DFT results

Formula & Space group & System & Method & Result \\
\hline
Cr2AlSbSe6 & R3 & - & MACE-MPA-0 (machine-learned potential) & volume 24 Å³/atom \\
ordered Ta$_{0.5}$Nb$_{0.5}$N & No. 174 & biaxial ε$_{∥}$ = -1%, (0001) plane & DFT (PBEsol) & energy relative to the unstrained cell 4.877 meV/atom; mean in-plane stress, positive in tension -6.740 GPa \\